Computed values

V_C near the interface of SiO$_{2}$ on the polar faces of 4H-SiC, model 3, 3.8 Å into the 4H-SiC from interface 1, the Si face, (0001), of 4H-SiC against SiO2, at a site bonded to 4 Si by HSE06 (remark: one site in one model; this method missed its lab check; includes rebonding) => vertical (-1 → -2) level relative to the valence band maximum of 4H-SiC 3.46 eV, relaxation energy after the vertical transition from charge -1 to -2 0.72 eV, vertical (-2 → -1) level relative to the valence band maximum of 4H-SiC 2.12 eV, relaxation energy after the vertical transition from charge -2 to -1 0.62 eV, mass-weighted displacement ΔQ between charge states -1 and -2 2.3 amu^½ Å